Task: estimate the DFT-r2SCAN result for cubic ScCo$_3$B [Pm-3m].
Answer: unscreened free-electron (Drude) plasma energy 2.05 eV, lowest plasmon energy ħω_pl 16.33 eV, solar absorptance α$_s$ (opaque) 46 %, luminous transmittance of a 10 nm thick film 20 % and interband ε$_2$ averaged over 800–2500 nm 29

Q: What does r2SCAN shifted to the HSE06 gap+SOC give for trigonal CsPbScF$_6$ [P312]?
A: The energy at which direct absorption first reaches 1 per micrometre is 5.87 eV, the computed optical absorption onset relative to E$_g$ is 0.10 eV, the energy at which direct absorption first reaches 10 per micrometre is 5.88 eV, the absorption coefficient at 589 nm from direct transitions is 0.00 per μm and the photovoltaic efficiency limit of a 0.5 μm film from direct optical transitions is 0.0 %.